Ca$_5$Sn$_2$As$_6$ in Pbam by r2SCAN+rVV10 -> bulk modulus 50 GPa
CrSn$_6$Ge$_6$Te$_{13}$ in P1 by r²SCAN -> bulk modulus 23 GPa
PrRu2Si2 in #139 by r²SCAN -> Fermi velocity (RMS average) 6.04 10⁵ m/s, plasma frequency along the a axis 3.92 eV, intraband plasma frequency for b-axis polarisation 3.92 eV, c-axis plasma energy ħω_p 5.94 eV
Nb$_7$C$_6$ in R-3 by r²SCAN -> atomic volume 12.1 Å³/atom